DFT-PBEsol gives a neutral Sb vacancy in Y8Sb3PTe4 (R-3m) (32-atom cell, from the pure elements) a defect formation enthalpy ΔHf of 3.27 eV.
DFT-r2SCAN gives calcium nickel nitride (CaNiN) (P42/mmc) a DOS within ~0.4 eV of EF of 0.462 states/eV per atom.
r2SCAN+SOC predicts that the (11-20) surface of SrPt2Si (P6222) (10.3 Å film) has an electron work function of 3.70 eV.
DFT-r2SCAN gives a (110) slab of TiRuCoGe (F-43m) (4.2-Å-thick slab) (remark: doubtful) an electron work function of 4.22 eV.